First-principles data

Calculations on Ni2GaAs [Pmn21] with DFT (PBE) yield an atomic volume of 13.8 Å^3/atom.